Relaxed structures from a DFT study of the etch step (*Ge)GeF3 + HCl(g) → *GeH + GeClF3(g) (HCl breaking the last Ge-Ge back bond; once the site has reacted with 2 F2) on Ge(100)-(2×1), with one F on each dimer atom

They can include metastable forms, forms that only their symmetry keeps from distorting, and reference structures, such as a clean host or a free molecule. Many lattices were held, and may come from another functional. Learned potentials proposed many of the starting structures, and made any amorphous part.

A slab (1 Cl, 12 F, 56 Ge and 17 H atoms), relaxed in r2SCAN+rVV10 with the first 32 atoms held:
86
Lattice="11.3135 0 0 0 11.3135 0 0 0 27.5" pbc="T T F"
H 3.677 0.849 6.007
H 9.331 0.846 6
H 4.808 1.98 6.007
H 10.467 1.982 6
H 0.846 3.674 6
H 6.505 3.677 6.007
H 1.982 4.811 6
H 7.637 4.808 6.007
H 3.674 6.503 6
H 9.334 6.505 6.007
H 4.811 7.639 6
H 10.465 7.637 6.007
H 0.849 9.334 6.007
H 6.503 9.331 6
H 1.98 10.465 6.007
H 7.639 10.467 6
Ge 2.828 0 6.937
Ge 8.485 0 6.937
Ge 0 2.828 6.937
Ge 5.657 2.828 6.937
Ge 2.828 5.657 6.937
Ge 8.485 5.657 6.937
Ge 0 8.485 6.937
Ge 5.657 8.485 6.937
Ge 1.414 1.414 8.352
Ge 7.071 1.414 8.352
Ge 4.243 4.243 8.352
Ge 9.899 4.243 8.352
Ge 1.414 7.071 8.352
Ge 7.071 7.071 8.352
Ge 4.243 9.899 8.352
Ge 9.899 9.899 8.352
Ge 5.663 0.004 9.744
Ge 11.294 0.019 9.774
Ge 2.821 2.846 9.76
Ge 8.512 2.802 9.773
Ge 11.312 5.645 9.774
Ge 5.642 5.668 9.763
Ge 2.841 8.475 9.756
Ge 8.48 8.486 9.761
Ge 4.234 1.41 11.126
Ge 7.052 4.211 11.12
Ge 1.401 9.881 11.119
Ge 1.436 4.253 11.218
Ge 9.854 7.035 11.167
Ge 4.252 7.09 11.219
Ge 7.1 9.946 11.173
Ge 9.913 1.422 11.276
Ge 5.653 2.805 12.53
Ge 11.312 8.449 12.513
Ge 2.824 11.299 12.5
Ge 8.413 5.591 12.579
Ge 5.673 8.571 12.596
Ge 0.035 2.874 12.696
Ge 2.823 5.691 12.668
Ge 8.475 11.3 12.7
Ge 4.461 4.397 13.946
Ge 1.401 1.3 14.015
Ge 7.011 1.446 14.042
Ge 7.187 7.236 13.968
Ge 9.948 9.826 14.023
Ge 4.182 9.905 14.01
Ge 9.892 4.311 14.057
Ge 1.379 7.108 14.067
H 3.366 3.414 14.731
F 5.858 6.778 15.145
F 7.134 4.535 15.214
Ge 5.22 0.382 15.296
Ge 10.82 6.173 15.328
Ge 9.062 7.983 15.346
Ge 2.303 9.005 15.276
Ge 0.495 10.751 15.269
F 9.84 1.426 15.391
Ge 8.595 2.735 15.351
Ge 3.242 1.903 15.501
Ge 5.502 4.873 16.151
F 5.38 3.137 16.563
Cl 3.535 5.62 16.838
F 11.255 5.711 16.941
F 8.58 8.472 16.935
F 2.746 8.719 16.927
F 0.218 11.1 16.943
F 5.678 11.218 16.895
F 8.381 2.947 17.035
F 2.71 2.319 17.08
F 6.44 5.512 17.433

A slab (1 Cl, 12 F, 56 Ge and 17 H atoms), relaxed in r2SCAN+rVV10 with the first 32 atoms held:
86
Lattice="11.3135 0 0 0 11.3135 0 0 0 27.5" pbc="T T F"
H 3.677 0.849 6.007
H 9.331 0.846 6
H 4.808 1.98 6.007
H 10.467 1.982 6
H 0.846 3.674 6
H 6.505 3.677 6.007
H 1.982 4.811 6
H 7.637 4.808 6.007
H 3.674 6.503 6
H 9.334 6.505 6.007
H 4.811 7.639 6
H 10.465 7.637 6.007
H 0.849 9.334 6.007
H 6.503 9.331 6
H 1.98 10.465 6.007
H 7.639 10.467 6
Ge 2.828 0 6.937
Ge 8.485 0 6.937
Ge 0 2.828 6.937
Ge 5.657 2.828 6.937
Ge 2.828 5.657 6.937
Ge 8.485 5.657 6.937
Ge 0 8.485 6.937
Ge 5.657 8.485 6.937
Ge 1.414 1.414 8.352
Ge 7.071 1.414 8.352
Ge 4.243 4.243 8.352
Ge 9.899 4.243 8.352
Ge 1.414 7.071 8.352
Ge 7.071 7.071 8.352
Ge 4.243 9.899 8.352
Ge 9.899 9.899 8.352
Ge 5.67 -0.001 9.75
Ge 11.297 0.022 9.765
Ge 2.812 2.846 9.758
Ge 8.502 2.813 9.772
Ge 11.305 5.649 9.777
Ge 5.644 5.672 9.766
Ge 2.849 8.467 9.761
Ge 8.48 8.478 9.761
Ge 4.244 1.421 11.116
Ge 7.029 4.199 11.133
Ge 1.405 9.887 11.106
Ge 1.43 4.264 11.215
Ge 9.845 7.033 11.18
Ge 4.232 7.056 11.24
Ge 7.094 9.916 11.182
Ge 9.913 1.429 11.256
Ge 2.828 0.001 12.479
Ge 0.003 8.463 12.495
Ge 5.569 2.865 12.568
Ge 8.386 5.595 12.596
Ge 5.67 8.535 12.617
Ge 0.019 2.886 12.686
Ge 2.885 5.574 12.705
Ge 8.503 11.289 12.665
Ge 1.494 1.401 14.008
Ge 7.005 1.439 13.954
Ge 1.417 7.1 13.984
Ge 7.217 7.254 14.02
Ge 4.203 9.936 13.99
Ge 10.038 9.909 14.019
Ge 9.899 4.353 14.076
Ge 4.759 4.666 14.093
H 3.861 3.683 15.202
Ge 2.341 8.985 15.231
Ge 5.234 0.426 15.267
Ge 8.627 2.668 15.284
Ge 10.865 6.239 15.308
F 6.139 6.723 15.344
Ge 9.133 8.067 15.312
Ge 0.608 10.817 15.273
Ge 3.367 2.097 15.411
F 9.858 1.423 15.527
F 8.173 5.68 16.769
F 2.816 8.537 16.849
F 8.142 2.961 16.92
F 0.006 5.77 16.921
F 8.634 8.526 16.915
F 5.693 11.264 16.877
F 5.744 4.406 17.031
F 0.275 11.099 16.954
F 2.853 2.308 17.055
Ge 6.839 5.448 17.837
Cl 5.926 7.211 18.427
F 7.451 4.615 19.179

A slab (1 Cl, 12 F, 56 Ge and 17 H atoms), relaxed in r2SCAN+rVV10 with the first 32 atoms held:
86
Lattice="11.3135 0 0 0 11.3135 0 0 0 27.5" pbc="T T F"
H 3.677 0.849 6.007
H 9.331 0.846 6
H 4.808 1.98 6.007
H 10.467 1.982 6
H 0.846 3.674 6
H 6.505 3.677 6.007
H 1.982 4.811 6
H 7.637 4.808 6.007
H 3.674 6.503 6
H 9.334 6.505 6.007
H 4.811 7.639 6
H 10.465 7.637 6.007
H 0.849 9.334 6.007
H 6.503 9.331 6
H 1.98 10.465 6.007
H 7.639 10.467 6
Ge 2.828 0 6.937
Ge 8.485 0 6.937
Ge 0 2.828 6.937
Ge 5.657 2.828 6.937
Ge 2.828 5.657 6.937
Ge 8.485 5.657 6.937
Ge 0 8.485 6.937
Ge 5.657 8.485 6.937
Ge 1.414 1.414 8.352
Ge 7.071 1.414 8.352
Ge 4.243 4.243 8.352
Ge 9.899 4.243 8.352
Ge 1.414 7.071 8.352
Ge 7.071 7.071 8.352
Ge 4.243 9.899 8.352
Ge 9.899 9.899 8.352
Ge 5.661 0.021 9.745
Ge 11.289 0.018 9.77
Ge 2.834 2.843 9.766
Ge 8.5 2.805 9.771
Ge 0.015 5.637 9.773
Ge 5.633 5.671 9.768
Ge 2.842 8.458 9.762
Ge 8.483 8.486 9.753
Ge 7.043 4.217 11.121
Ge 9.866 7.034 11.148
Ge 1.399 9.875 11.105
Ge 4.257 1.433 11.157
Ge 1.455 4.249 11.23
Ge 7.108 9.962 11.15
Ge 9.901 1.423 11.262
Ge 4.241 7.068 11.25
Ge 8.425 5.597 12.547
Ge 11.309 8.446 12.504
Ge 2.814 11.299 12.475
Ge 5.68 2.842 12.594
Ge 5.66 8.606 12.55
Ge 0.04 2.852 12.667
Ge 2.828 5.66 12.742
Ge 8.477 11.301 12.699
Ge 7.153 7.242 13.881
Ge 1.411 1.3 13.995
Ge 9.9 4.294 14.02
Ge 9.95 9.82 14.021
Ge 4.198 9.946 13.984
Ge 7.001 1.404 14.086
Ge 4.18 4.099 14.093
Ge 1.34 7.094 14.079
F 5.728 6.662 14.879
Ge 2.319 9.005 15.215
Ge 5.103 0.467 15.309
Ge 3.262 2.168 15.27
Ge 8.687 2.653 15.328
Ge 10.742 6.177 15.323
Ge 8.994 7.984 15.308
Ge 0.507 10.756 15.271
F 9.921 1.355 15.361
F 7.296 4.702 15.361
Ge 5.606 4.715 15.968
F 5.681 3.11 16.693
F 2.845 8.553 16.844
F 2.753 2.587 16.882
F 8.509 8.46 16.904
F 5.513 11.254 16.908
F 8.549 2.926 17.016
Cl 2.767 5.5 17.028
F 10.999 5.744 16.983
F 0.223 11.055 16.955
H 2.984 6.776 17.154
F 5.796 5.727 17.327

A slab (1 Cl, 12 F, 56 Ge and 17 H atoms), relaxed in r2SCAN+rVV10 with the first 32 atoms held:
86
Lattice="11.3135 0 0 0 11.3135 0 0 0 27.5" pbc="T T F"
H 3.677 0.849 6.007
H 9.331 0.846 6
H 4.808 1.98 6.007
H 10.467 1.982 6
H 0.846 3.674 6
H 6.505 3.677 6.007
H 1.982 4.811 6
H 7.637 4.808 6.007
H 3.674 6.503 6
H 9.334 6.505 6.007
H 4.811 7.639 6
H 10.465 7.637 6.007
H 0.849 9.334 6.007
H 6.503 9.331 6
H 1.98 10.465 6.007
H 7.639 10.467 6
Ge 2.828 0 6.937
Ge 8.485 0 6.937
Ge 0 2.828 6.937
Ge 5.657 2.828 6.937
Ge 2.828 5.657 6.937
Ge 8.485 5.657 6.937
Ge 0 8.485 6.937
Ge 5.657 8.485 6.937
Ge 1.414 1.414 8.352
Ge 7.071 1.414 8.352
Ge 4.243 4.243 8.352
Ge 9.899 4.243 8.352
Ge 1.414 7.071 8.352
Ge 7.071 7.071 8.352
Ge 4.243 9.899 8.352
Ge 9.899 9.899 8.352
Ge 5.661 0.016 9.745
Ge 11.29 0.019 9.768
Ge 2.83 2.843 9.767
Ge 8.506 2.802 9.769
Ge 0.007 5.639 9.774
Ge 5.636 5.673 9.765
Ge 2.842 8.464 9.764
Ge 8.479 8.487 9.757
Ge 7.058 4.226 11.112
Ge 1.404 9.889 11.109
Ge 4.254 1.426 11.152
Ge 1.44 4.244 11.227
Ge 9.861 7.036 11.154
Ge 4.253 7.079 11.244
Ge 7.105 9.959 11.161
Ge 9.902 1.418 11.264
Ge 11.307 8.458 12.495
Ge 2.816 11.306 12.494
Ge 5.703 2.827 12.561
Ge 8.417 5.603 12.564
Ge 5.66 8.608 12.574
Ge 0.029 2.847 12.679
Ge 2.825 5.668 12.703
Ge 8.481 11.296 12.705
Ge 7.148 7.241 13.92
Ge 1.393 1.295 14.018
Ge 4.18 4.088 14.01
Ge 9.886 4.293 14.036
Ge 1.353 7.11 14.041
Ge 9.949 9.809 14.032
Ge 4.186 9.94 14.008
Ge 7 1.404 14.087
F 5.71 6.681 14.92
Ge 3.267 2.191 15.241
Ge 5.1 0.475 15.31
F 9.914 1.355 15.346
Ge 10.796 6.164 15.306
Ge 9.019 7.959 15.33
Ge 2.323 8.981 15.252
Ge 0.511 10.729 15.283
Ge 8.679 2.647 15.353
F 7.313 4.877 15.575
Ge 5.572 4.702 15.896
F 5.752 3.062 16.535
F 2.827 2.8 16.826
F 11.259 5.696 16.911
F 8.547 8.43 16.929
F 2.806 8.515 16.854
F 5.531 11.288 16.908
F 8.562 2.906 17.041
F 0.205 11.062 16.956
F 5.216 5.599 17.296
H 3.827 2.506 18.611
Cl 4.633 2.122 19.528

A slab (1 Cl, 12 F, 56 Ge and 17 H atoms), relaxed in r2SCAN+rVV10 with the first 32 atoms held:
86
Lattice="11.3135 0 0 0 11.3135 0 0 0 27.5" pbc="T T F"
H 3.677 0.849 6.007
H 9.331 0.846 6
H 4.808 1.98 6.007
H 10.467 1.982 6
H 0.846 3.674 6
H 6.505 3.677 6.007
H 1.982 4.811 6
H 7.637 4.808 6.007
H 3.674 6.503 6
H 9.334 6.505 6.007
H 4.811 7.639 6
H 10.465 7.637 6.007
H 0.849 9.334 6.007
H 6.503 9.331 6
H 1.98 10.465 6.007
H 7.639 10.467 6
Ge 2.828 0 6.937
Ge 8.485 0 6.937
Ge 0 2.828 6.937
Ge 5.657 2.828 6.937
Ge 2.828 5.657 6.937
Ge 8.485 5.657 6.937
Ge 0 8.485 6.937
Ge 5.657 8.485 6.937
Ge 1.414 1.414 8.352
Ge 7.071 1.414 8.352
Ge 4.243 4.243 8.352
Ge 9.899 4.243 8.352
Ge 1.414 7.071 8.352
Ge 7.071 7.071 8.352
Ge 4.243 9.899 8.352
Ge 9.899 9.899 8.352
Ge 5.661 0.021 9.744
Ge 11.289 0.016 9.77
Ge 2.835 2.842 9.766
Ge 8.499 2.805 9.771
Ge 0.016 5.637 9.772
Ge 5.632 5.672 9.768
Ge 2.841 8.459 9.763
Ge 8.483 8.486 9.753
Ge 7.041 4.218 11.122
Ge 9.869 7.036 11.145
Ge 1.399 9.876 11.108
Ge 7.106 9.96 11.15
Ge 4.258 1.433 11.156
Ge 1.455 4.249 11.228
Ge 9.9 1.42 11.262
Ge 4.243 7.071 11.253
Ge 8.426 5.6 12.541
Ge 11.308 8.446 12.508
Ge 2.821 11.296 12.474
Ge 5.679 2.842 12.595
Ge 5.66 8.609 12.558
Ge 0.039 2.851 12.661
Ge 2.825 5.662 12.739
Ge 8.474 11.295 12.699
Ge 7.161 7.243 13.882
Ge 1.402 1.291 13.982
Ge 9.897 4.293 14.009
Ge 9.946 9.816 14.027
Ge 4.186 9.935 13.997
Ge 6.997 1.399 14.083
Ge 4.182 4.11 14.092
Ge 1.342 7.098 14.081
F 5.734 6.657 14.877
Ge 3.262 2.162 15.238
Ge 2.315 8.997 15.243
Ge 5.103 0.46 15.313
Ge 8.682 2.653 15.315
F 7.277 4.663 15.322
Ge 10.752 6.166 15.318
Ge 9 7.974 15.318
Ge 0.509 10.748 15.268
F 9.92 1.358 15.356
Ge 5.602 4.737 15.974
F 5.621 3.134 16.716
F 2.7 2.595 16.862
F 8.511 8.451 16.912
F 2.821 8.593 16.861
F 0.227 11.084 16.946
F 5.506 11.285 16.925
F 8.532 2.927 17.003
Cl 2.845 5.58 17.041
F 11.048 5.668 16.957
H 2.594 4.309 17.183
F 5.887 5.737 17.324

A slab (9 F, 55 Ge and 17 H atoms), relaxed in r2SCAN+rVV10 with the first 32 atoms held:
81
Lattice="11.3135 0 0 0 11.3135 0 0 0 27.5" pbc="T T F"
H 3.677 0.849 6.007
H 9.331 0.846 6
H 4.808 1.98 6.007
H 10.467 1.982 6
H 0.846 3.674 6
H 6.505 3.677 6.007
H 1.982 4.811 6
H 7.637 4.808 6.007
H 3.674 6.503 6
H 9.334 6.505 6.007
H 4.811 7.639 6
H 10.465 7.637 6.007
H 0.849 9.334 6.007
H 6.503 9.331 6
H 1.98 10.465 6.007
H 7.639 10.467 6
Ge 2.828 0 6.937
Ge 8.485 0 6.937
Ge 0 2.828 6.937
Ge 5.657 2.828 6.937
Ge 2.828 5.657 6.937
Ge 8.485 5.657 6.937
Ge 0 8.485 6.937
Ge 5.657 8.485 6.937
Ge 1.414 1.414 8.352
Ge 7.071 1.414 8.352
Ge 4.243 4.243 8.352
Ge 9.899 4.243 8.352
Ge 1.414 7.071 8.352
Ge 7.071 7.071 8.352
Ge 4.243 9.899 8.352
Ge 9.899 9.899 8.352
Ge 11.3 0.019 9.762
Ge 2.815 2.843 9.757
Ge 8.499 2.814 9.771
Ge -0.001 5.648 9.77
Ge 5.64 5.675 9.765
Ge 2.852 8.464 9.762
Ge 8.477 8.483 9.758
Ge 5.671 11.31 9.761
Ge 4.248 1.43 11.127
Ge 7.03 4.208 11.129
Ge 1.412 9.889 11.105
Ge 9.911 1.422 11.247
Ge 1.433 4.261 11.21
Ge 4.227 7.049 11.247
Ge 9.86 7.045 11.157
Ge 7.081 9.894 11.201
Ge 2.829 0.002 12.482
Ge -0.001 8.476 12.493
Ge 5.57 2.886 12.577
Ge 8.411 5.614 12.555
Ge 0.022 2.879 12.671
Ge 2.875 5.572 12.713
Ge 5.66 8.506 12.656
Ge 8.497 11.287 12.658
Ge 7.012 1.446 13.939
Ge 1.49 1.403 14.008
Ge 9.903 4.354 14.033
Ge 1.408 7.11 13.98
Ge 7.25 7.224 14.026
Ge 4.195 9.937 14.004
Ge 10.034 9.922 14.025
Ge 4.74 4.675 14.121
H 3.867 3.675 15.238
Ge 2.323 8.995 15.238
Ge 5.247 0.43 15.26
Ge 8.57 2.747 15.267
Ge 10.864 6.226 15.292
Ge 9.145 8.072 15.312
Ge 0.599 10.831 15.282
Ge 3.366 2.084 15.41
F 6.385 6.485 15.386
F 9.744 1.549 15.794
F 7.865 3.352 16.725
F 0.003 5.729 16.896
F 2.777 8.545 16.857
F 8.627 8.491 16.915
F 5.725 11.285 16.866
F 0.255 11.113 16.958
F 2.852 2.263 17.058
